Formula; Space group; Method; Result
tetragonal ZrMg; No. 129; r2SCAN; "density 4.17 g/cm³; cohesive energy 3.72 eV/atom; states at Fermi level 0.591 per eV per atom"
tetragonal Be2SiC2; No. 137; r2SCAN+rVV10; bulk modulus 201 GPa
RbIr4GaAl2Ge; P4/nmm; r2SCAN+rVV10; bulk modulus 48 GPa
trigonal Ti5N4; No. 164; r2SCAN; magnetic moment 0.0 μB/atom
orthorhombic hafnium nitride iodide (HfNI); No. 59; r2SCAN; magnetic moment 0.0 μB/atom
hexagonal Zr2Hf4Tl3N4; No. 194; r2SCAN; formation energy -1.1 eV/atom
LaBiGa2O6; Cmc21; r2SCAN, averaged at 300 K, over all directions; mean hole mass 3.73 mₑ
(011) orthorhombic Zn4YCa surface; No. 44; r2SCAN; surface energy 0.9 J/m2